DFT results

Calculations on cubic NiO with HSE06+D3 (remark: D3 may have made this false) yield a frequency of the highest optical mode at Γ with LO–TO splitting of 600 1/cm and a Γ-point LO phonon wavenumber of 600 1/cm. In experiments on it, the zone-centre LO phonon is 560 cm⁻¹ (298 K, black NiO, infrared).
Calculations on CoTiO3 (R-3) with HSE06 yield a frequency of the highest optical mode at Γ with LO–TO splitting of 776 1/cm.
Calculations on cubic O3SrTi (Pm-3m, no. 221) with PBE+D3 yield a frequency of the highest optical mode at Γ with LO–TO splitting of 757 1/cm.
Calculations on Al2W3O12 (Pbcn) with PBE yield a frequency of the highest optical mode at Γ with LO–TO splitting of 1020 1/cm.
Calculations on pyrochlore O7Ti2Y2 with r2SCAN+rVV10 yield a frequency of the highest optical mode at Γ with LO–TO splitting of 792 1/cm.
With HSE06, we obtain for Li2ZrF6 (P-31m) a frequency of the highest optical mode at Γ with LO–TO splitting of 627 1/cm.
Calculations on γ-BrCu with LDA yield a frequency of the highest optical mode at Γ with LO–TO splitting of 177 1/cm and a Γ-point LO phonon wavenumber of 177 1/cm. Experiment gives it a zone-centre LO phonon of 161 cm⁻¹ (zincblende).
With vdW-DF2, we obtain for T′-CuNd2O4 (remark: the same as without the splitting, since it is a metal in vdW-DF2) a frequency of the highest optical mode at Γ with LO–TO splitting of 475 1/cm.
Calculations on kyawthuite (BiO4Sb) with PBE+D3 yield a frequency of the highest optical mode at Γ with LO–TO splitting of 724 1/cm.
With r2SCAN, we obtain for hcp Zn (P6_3/mmc, no. 194) (remark: the same as without the splitting, since it has no polar mode) a frequency of the highest optical mode at Γ with LO–TO splitting of 151 1/cm.
With r2SCAN, we obtain for cubic spinel CdCr2O4 (remark: with HSE06's ε∞) a frequency of the highest optical mode at Γ with LO–TO splitting of 691 1/cm.
Calculations on LaVO4 (P21/c) with HSEsol yield a frequency of the highest optical mode at Γ with LO–TO splitting of 984 1/cm.
Calculations on rock-salt TeYb with PBE+D3 (remark: the same as without the splitting, since it is a metal in PBE+D3) yield a frequency of the highest optical mode at Γ with LO–TO splitting of 126 1/cm. Experimentally, it has a zone-centre LO phonon of 145 cm⁻¹ (IR).
Calculations on beta-MnS (F-43m) with revPBE+D3 (remark: D3 may have made this false) yield a frequency of the highest optical mode at Γ with LO–TO splitting of 349 1/cm and a Γ-point LO phonon wavenumber of 349 1/cm.
With PBE0, we obtain for rock-salt MnO (Fm-3m) a frequency of the highest optical mode at Γ with LO–TO splitting of 545 1/cm and a Γ-point LO phonon wavenumber of 545 1/cm. When it is measured, the zone-centre LO phonon is 570 cm⁻¹ (reflectance).
With vdW-DF3-opt2, we obtain for B1 AgF (remark: the same as without the splitting, since it is a metal in vdW-DF3-opt2) a frequency of the highest optical mode at Γ with LO–TO splitting of 186 1/cm. Experimentally, AgF (Fm-3m) has a zone-centre LO phonon of 9.6 THz (NaCl structure).
With HSEsol, we obtain for α-Cr2O3 a frequency of the highest optical mode at Γ with LO–TO splitting of 769 1/cm.
Calculations on CsCl-type ClTl with r2SCAN+rVV10 yield a frequency of the highest optical mode at Γ with LO–TO splitting of 170 1/cm and a Γ-point LO phonon wavenumber of 170 1/cm. Experiment gives it a zone-centre LO phonon of 158 cm⁻¹ (infrared reflectivity oscillator fit).
Calculations on gurimite (Ba3O8V2) with PBE+U yield a frequency of the highest optical mode at Γ with LO–TO splitting of 902 1/cm.
With B3LYP, we obtain for rock-salt RbI (Fm-3m) a frequency of the highest optical mode at Γ with LO–TO splitting of 93.0 1/cm and a Γ-point LO phonon wavenumber of 92.9 1/cm. Experimentally, it has a zone-centre LO phonon of 103 cm⁻¹ (infrared reflectivity oscillator fit).
Calculations on zinc-blende ClCu (F-43m, no. 216) with RPBE yield a frequency of the highest optical mode at Γ with LO–TO splitting of 156 1/cm and a Γ-point LO phonon wavenumber of 156 1/cm. When ClCu (F-43m) is measured, the zone-centre LO phonon is 210 cm⁻¹ (zincblende).
With PBE0, we obtain for rock-salt AgBr (Fm-3m) a frequency of the highest optical mode at Γ with LO–TO splitting of 124 1/cm and a Γ-point LO phonon wavenumber of 124 1/cm. As measured, it has a zone-centre LO phonon of 138 cm⁻¹ (NaCl type).
With revPBE, we obtain for double perovskite Ba2MgO6W a frequency of the highest optical mode at Γ with LO–TO splitting of 765 1/cm.
With r2SCAN+rVV10, we obtain for zinc-blende SeZn a frequency of the highest optical mode at Γ with LO–TO splitting of 252 1/cm and a Γ-point LO phonon wavenumber of 252 1/cm. As measured, it has a zone-centre LO phonon of 250 cm⁻¹ (zincblende).
Calculations on layered CoLiO2 (R-3m, no. 166) with RPBE yield a frequency of the highest optical mode at Γ with LO–TO splitting of 597 1/cm.
Calculations on orthorhombic MnO3Tb with PBE+D3 yield a frequency of the highest optical mode at Γ with LO–TO splitting of 666 1/cm.
Calculations on cubic perovskite BaO3Zr with RPBE yield a frequency of the highest optical mode at Γ with LO–TO splitting of 638 1/cm.
Calculations on ilmenite NiO3Ti with HSE06 yield a frequency of the highest optical mode at Γ with LO–TO splitting of 794 1/cm.
With HSE06, we obtain for AlCTa2 MAX phase (P6_3/mmc, no. 194) (remark: the same as without the splitting, since it is a metal in HSE06) a frequency of the highest optical mode at Γ with LO–TO splitting of 691 1/cm.
Calculations on FeMo2O8Rb (P-3m1, no. 164) with r2SCAN+U, harmonic (remark: with Born charges and ε∞ in PBEsol+U) yield a frequency of the highest optical mode at Γ with LO–TO splitting of 984 1/cm.
With r2SCAN, we obtain for KNb3O8 (Cmcm) a frequency of the highest optical mode at Γ with LO–TO splitting of 1000 1/cm.
With revPBE+D3, we obtain for tetragonal BiOI (P4/nmm) a frequency of the highest optical mode at Γ with LO–TO splitting of 479 1/cm.